Computed values

| formula | space group | lab value | functional | result |
|---|---|---|---|---|
| Cd2SeCl2 | I-4m2, no. 119 | - | r2SCAN+D4 | density 4.49 g/cm³ |
| Ca2B2O5 | P2_1/c, no. 14 | density = 2.85 g/cm³ | r2SCAN | density 2.83 g/cm³; energy above competing phases 5 meV/atom; cohesive energy 6.48 eV/atom |
| Pb6Sn(CO3)7 | P6_3, no. 173 | - | r2SCAN | density 6.27 g/cm³; energy above competing phases 50 meV/atom; cohesive energy 5.25 eV/atom |
| TaO2 | I4_1/amd, no. 141 | TaO2 (tetragonal, P42/mnm): density = 10 g/cm³ (298 K) | r2SCAN+rVV10 | density 10.14 g/cm³; energy above competing phases 112 meV/atom; cohesive energy 7.50 eV/atom; states at Fermi level 0.21 per eV per atom |